DFT results

We ran r2SCAN-D4//ωB97X-D3(BJ) on the reactant complex of the gas-phase oxidative addition Ru(acac)2(CO) + CH3CH2I → Ru(C2H5)(acac)2I(CO) (singlet; acac: acetylacetonate) (remark: not checked against measurements) and found that its enthalpy relative to the separated reactants at 298 K is -78.9 kJ mol⁻¹. We ran ωB97M-V//ωB97X-D3(BJ) on the gas-phase complex formed between ScBr3 and (CH3)2NNH2 before protolysis releases HBr and leaves Sc(CH3N(CH3)NH)Br2 (multiplicity = 1) (remark: not checked against measurements) and found that its enthalpy relative to the separated reactants at 298 K is -186.6 kJ mol⁻¹. We ran PW6B95-D3(BJ)//ωB97X-D3(BJ) on an intermediate of the gas-phase ligand exchange Hf(N(CH3)2)4 + BCl3 → Hf(N(CH3)2)3Cl + BCl2N(CH3)2 (on the singlet surface, new bonds made with the old ones still present) (remark: not checked against measurements) and found that its enthalpy relative to the separated reactants at 298 K is -200.5 kJ mol⁻¹. We ran ωB97M-V//ωB97X-D3(BJ) on the reactant adduct of the vapor-phase abstraction step Si(OCH<sub>3</sub>)<sub>4</sub> + Cl → Si(OCH<sub>2</sub>)(OCH<sub>3</sub>)<sub>3</sub> + HCl (spin multiplicity 2) (remark: not checked against measurements) and found that its enthalpy relative to the separated reactants at 298 K is -26.6 kJ mol⁻¹.